DFT results

We ran DFT-r2SCAN on Ca4Mg13Al12 [No. 217] and found that its volumetric mass density is 2.18 g/cm³, its energy above the convex hull of competing phases is 41 meV per atom, its cohesive energy is 2.66 eV atom⁻¹ and its N(EF) is 0.34 per eV per atom.

When AgCuHgZnI6 [No. 5] is calculated with r2SCAN+rVV10, the volumetric mass density is 5.70 g/cm³, the energy above the convex hull of competing phases is 7 meV per atom and the cohesive energy is 2.23 eV atom⁻¹.

We ran DFT-r2SCAN on YMoN3 [No. 15] and found that its volumetric mass density is 5.06 g/cm³, its energy above the convex hull of competing phases is -63 meV per atom and its cohesive energy is 5.93 eV atom⁻¹.

When LuZn2AuTe4 [No. 160] is calculated with r2SCAN+rVV10, the volumetric mass density is 7.28 g/cm³, the energy above the convex hull of competing phases is 72 meV per atom and the cohesive energy is 3.41 eV atom⁻¹.

When Li2Cu5Zn5 [No. 25] is calculated with DFT-r2SCAN, the volumetric mass density is 7.32 g/cm³, the energy above the convex hull of competing phases is 16 meV per atom, the cohesive energy is 2.62 eV atom⁻¹ and the N(EF) is 0.25 per eV per atom.

When BaAu2Sn2 [No. 129] is calculated with DFT-r2SCAN, the volumetric mass density is 9.69 g/cm³, the energy above the convex hull of competing phases is -37 meV per atom, the cohesive energy is 3.69 eV atom⁻¹ and the N(EF) is 0.43 per eV per atom.

When Y2ScIrS6 [P21/c] is calculated with DFT-r2SCAN, the volumetric mass density is 5.07 g/cm³, the energy above the convex hull of competing phases is 72 meV per atom and the cohesive energy is 5.52 eV atom⁻¹.

We ran r2SCAN+rVV10 on GaSCl [No. 156] and found that its volumetric mass density is 3.26 g/cm³, its energy above the convex hull of competing phases is -29 meV per atom and its cohesive energy is 3.56 eV atom⁻¹.

When Na3NdBi [P4/nmm] is calculated with BEEF-vdW, the volumetric mass density is 3.50 g/cm³ and the N(EF) is 0.52 per eV per atom.

We ran DFT-r2SCAN on ScInTeSe [No. 160] and found that its volumetric mass density is 5.39 g/cm³, its energy above the convex hull of competing phases is 77 meV per atom and its cohesive energy is 3.97 eV atom⁻¹.

When TiV4B6 [No. 65] is calculated with DFT-r2SCAN, the volumetric mass density is 5.41 g/cm³, the energy above the convex hull of competing phases is 17 meV per atom, the cohesive energy is 6.46 eV atom⁻¹ and the N(EF) is 0.23 per eV per atom.

We ran r2SCAN+rVV10 on AgC4N3 (silver tricyanomethanide) [No. 46] and found that its volumetric mass density is 2.77 g/cm³, its energy above the convex hull of competing phases is 525 meV per atom and its cohesive energy is 5.54 eV atom⁻¹.

When Be5PoTe4 [R3m] is calculated with r2SCAN+rVV10, the volumetric mass density is 5.55 g/cm³, the energy above the convex hull of competing phases is 4 meV per atom and the cohesive energy is 3.58 eV atom⁻¹.

When Cu4AlSi [P21/m] is calculated with DFT-r2SCAN, the volumetric mass density is 7.12 g/cm³, the energy above the convex hull of competing phases is 36 meV per atom, the cohesive energy is 4.09 eV atom⁻¹ and the N(EF) is 0.17 per eV per atom.

When YTaB4 [No. 191] is calculated with DFT-r2SCAN, the volumetric mass density is 8.39 g/cm³, the energy above the convex hull of competing phases is -51 meV per atom, the cohesive energy is 6.93 eV atom⁻¹ and the N(EF) is 0.15 per eV per atom.

We ran DFT-r2SCAN on AgO [P42/mmc] and found that its volumetric mass density is 7.08 g/cm³, its energy above the convex hull of competing phases is -32 meV per atom, its cohesive energy is 3.01 eV atom⁻¹ and its N(EF) is 0.42 per eV per atom. Measurements on AgO (P21/c) find a density of 7.44 g/cm³ (293 K).

When K2Ti5O11 [No. 12] is calculated with r2SCAN+U, the volumetric mass density is 3.31 g/cm³ and the energy above the convex hull of competing phases is 24 meV per atom.

We ran DFT-r2SCAN on ScC [Pmmn] and found that its volumetric mass density is 3.79 g/cm³, its energy above the convex hull of competing phases is 23 meV per atom, its cohesive energy is 6.40 eV atom⁻¹ and its N(EF) is 0.31 per eV per atom. Measurements on ScC (hexagonal) find a density of 3.577 g/cm³ (X-ray).

We ran DFT-r2SCAN on CdGa4ON4 [No. 36] and found that its volumetric mass density is 6.33 g/cm³, its energy above the convex hull of competing phases is 32 meV per atom and its cohesive energy is 4.17 eV atom⁻¹.

We ran DFT-r2SCAN on Sc2SbN [No. 194] and found that its volumetric mass density is 5.56 g/cm³, its energy above the convex hull of competing phases is 241 meV per atom, its cohesive energy is 5.26 eV atom⁻¹ and its N(EF) is 0.64 per eV per atom.

We ran DFT-r2SCAN on PtTiO4 [No. 62] and found that its volumetric mass density is 6.86 g/cm³, its energy above the convex hull of competing phases is 91 meV per atom and its cohesive energy is 5.51 eV atom⁻¹.

When Dy3PaNi4B16 [No. 119] is calculated with DFT-r2SCAN, the volumetric mass density is 7.80 g/cm³, the energy above the convex hull of competing phases is 3 meV per atom and the N(EF) is 0.38 per eV per atom.

When ZnAl3SiN5 [No. 17] is calculated with DFT-r2SCAN, the volumetric mass density is 3.93 g/cm³, the energy above the convex hull of competing phases is 26 meV per atom and the cohesive energy is 5.42 eV atom⁻¹.

We ran r2SCAN+rVV10 on LiBe5NOF12 [No. 1] and found that its volumetric mass density is 2.23 g/cm³, its energy above the convex hull of competing phases is 22 meV per atom and its cohesive energy is 4.99 eV atom⁻¹.